Simulation summary

## Sn2Ge7Si3 (P3m1), +3% shear strain between [1-100] and [11-20]
PET-OMat-S (machine-learned potential) results
lowest zone-center optical phonon frequency (negative if imaginary): 34.70 1/cm